DFT results

Formula  Space group  Theory  net magnetization [μB/atom]
Mn₆Zn₂CN  Fm3̄m  mBEEF  2.10
Pr2Ti2O5S2  I4/mmm  HISS  0.36